compound & space group & system & theory & remark & effective mass of electrons [m₀] \\
\hline
alpha-NiMoO₄ & - & - & r2SCAN+rVV10 & - & 2.07 \\
trigonal AgCuBrI & P3m1 & - & r2SCAN & - & 0.20 \\
tetragonal ordered PbS₀.₂Se₀.₆Te₀.₂ & I4mm & - & r2SCAN & - & 0.41 \\
orthorhombic C₂H₆Cl₅TaTe & Cmc2₁ & P = 2 GPa & HSE06+D3(BJ) & doubtful & 2.10 \\
CsCdCoH6 & P312 & at 9 GPa & MN12-L & - & 1.19 \\
monoclinic C₁₄H₈Se₂ & P2₁/c & using the C₁₄H₈S₂ cell parameters & r2SCAN+D3(BJ) & - & 1.92 \\
triclinic C₂BrNO & P-1 & using the C₂ClNO cell parameters & r2SCAN+D3(BJ) & - & 2.04 \\
rhombohedral CIN & R3m & P = 2 GPa & MN15-L & - & 0.70 \\